Simulation summary

Experiment gives Co2Nb (Fd-3m) a band gap of 0 eV (MgCu2 type, a metal, no gap). Within DFT (r2SCAN), C15 Co<sub>2</sub>Nb is found to have a calculated band gap of 0.00 eV. Within hybrid DFT (HSE06), Tl2NiPt3Se6 [P-3m1] is found to have a calculated band gap of 0.26 eV.